RhSnSbO6 [P42nm], at 600 K
functional: r2SCAN
lattice thermal conductivity (a): 13 W/(m K)
lattice thermal conductivity (b): 13 W/(m K)
lattice thermal conductivity (c): 18 W/(m K)

calcium molybdenum oxide (Ca3Mo2O7) [No. 9], at 300 K
functional: r2SCAN+U
lattice thermal conductivity: 5.0 W/(m K)
isotopically pure lattice thermal conductivity: 5.0 W/(m K)
lattice thermal conductivity in 100 nm grains: 3.5 W/(m K)
lattice thermal diffusivity: 1.9 mm²/s
isochoric heat capacity: 2.60 MJ/(m³ K)
heat capacity weighted anharmonic linewidth percent of frequency: 1.9